compound & space group & system & theory & remark & result \\
\hline
hydroxylated hexagonal La2O3(0001), with 10.0 OH per nm² & - & reaction O-H* + WF6 → O-WF5* + HF (first ligand exchange), 1.20 nm² cell & RPBE//r2SCAN+rVV10 & r2SCAN+rVV10 missed its lab check on barriers; a higher saddle may lie on the way; other bonds change too & transition-state energy (relative to the separated reactants) -0.36 eV; reverse barrier (from the adsorbed products) 0.89 eV \\
antipolar Pbca phase of ZrO₂ with Nd substituted on 6.25% of the cation sites and 1.56% of the O sites vacant for charge compensation & - & in-plane lattice fixed to the polar phase's (111) plane at 0% biaxial strain, most stable orientation of this phase, one Zr₃₀Nd₂O₆₃ special quasirandom structure & LDA & not checked against measurements; 4f levels left out & computed band gap (counting any defect levels) 3.42 eV \\
wurtzite AlN & P63mc & Ca on Al's site next to Hf on Al's site, charge +1, spin 1/2, about C1 symmetry, nucleus: Al with 4 N at 1.85 to 1.90 Å, 1.9 Å from the atom with the most spin, the lower in isotropic coupling's size of 2 such & r2SCAN on HSE06 geometries & - & quadrupole coupling eQVzz/h of ²⁷Al 5.31 MHz; net spin on the atom (in its Voronoi cell) -0.006 electrons \\
Ta(CH₃O)₄(NH₃)* decomposition to Ta(CH₃O)₃(NH₃)* and CH₃O* over the N-terminated (10-11) facet of epsilon-TaN & - & - & RPBE//rev-vdW-DF2 & the barrier may be too low, as DFT didn't follow the whole path & activation barrier from the adsorbed reactant 0.34 eV \\
1,3-cyclohexadiene adsorbed on Ir(111) precovered with 5.8 CO per nm² & - & 1.03 nm² cell, chd: 1,3-cyclohexadiene & rev-vdW-DF2 & this method missed its lab check on clean surfaces; the layer rearranges into a higher form than its reference, and a lower one may exist & adsorption energy (negative if bound) -1.84 eV; change in adsorption energy from the clean surface (positive if weaker) 0.69 eV \\
As2 Se3 & C2/m & Mn replacing As, Wyckoff letter i, multiplicity 4, bonded to 6 Se, mean bond length 2.68 Å & HSE06 & this charge state isn't settled & distance from the Mn atom to its nearest neighbour, Se (charge +1) 2.48 Å; displacement of the Mn atom from the lattice site (charge +1) 0.15 Å; distance from the Mn atom to its nearest neighbour, Se (charge 0) 2.48 Å; displacement of the Mn atom from the lattice site (charge 0) 0.13 Å; distance from the Mn atom to its nearest neighbour, Se (charge -1) 2.65 Å; displacement of the Mn atom from the lattice site (charge -1) 0.11 Å \\
the gas-phase dissociative ionization e⁻ + Pt(CO)3(PMe3) → Pt(CO)2(PMe3) + CO⁺ + 2 e⁻ & - & - & PBE0-D3(BJ)//ωB97X-D3(BJ) & not checked against measurements & thermochemical threshold energy at 0 K 14.88 eV \\
zincblende GaAs & F-43m & defect pair of Si replacing Ga and Zn replacing Ga, defect charge 0, Cs point symmetry & r2SCAN & - & mean distance from Si to 4 As neighbours (for the defect's Si, 64-site cell, one k-point) 2.395 Å; net spin moment 0 μB \\
C1 W2 & P-31m & niobium impurity atoms dissolved, Δμi ≤ 0 and vacancy E_f ≥ 0 as the only bounds on the rich limits, no limits from other compounds & r2SCAN & this method missed its lab check & equilibrium activation energy of diffusion by W vacancies, from its most stable site (W-rich) 4.44 eV; equilibrium activation energy of diffusion by W vacancies, from its most stable site (C-rich) 4.40 eV \\
HF-mediated oxidation of the Si-Si linkage of cluster SiH(SiH₃)F-SiH₃ (silicon model) by peracetic acid in H2O & - & 3 additional explicit water molecules, 1 M preassociated etchant, stepwise oxidation & ωB97M-V/SMD//B3LYP-D4 & this method missed its lab check & gas-phase electronic part of the Gibbs energy barrier at 25 °C 58.3 kJ/mol; continuum solvation part of the Gibbs energy barrier at 25 °C -29.4 kJ/mol; zero-point part of the Gibbs energy barrier at 25 °C -0.5 kJ/mol; thermal enthalpy part of the Gibbs energy barrier at 25 °C 0.3 kJ/mol; entropic (-TΔS) part of the Gibbs energy barrier at 25 °C 52.8 kJ/mol \\
reaction N2H4* → 2 NH2* on Rh(211) precovered with 1.7 hfac per nm² & - & 1.78 nm² cell, hfac: hexafluoroacetylacetonate & rev-vdW-DF2 & this method missed its lab check on clean surfaces' barriers; the layer has a lower arrangement that the search missed; the search may have missed a lower arrangement of the layer & reverse activation barrier from the separately adsorbed products 2.24 eV \\
monoclinic HfO₂ & P2₁/c & defect pair of S replacing O and S replacing O, most stable configuration of each charge state & DD-r2SCAN & not checked against measurements & transition level above valence band (+2/0) 2.88 eV; pressure coefficient of the transition level's height above the valence band (+2/0) 0 meV/GPa; pressure coefficient of the transition level's depth below the conduction band (+2/0) 8 meV/GPa \\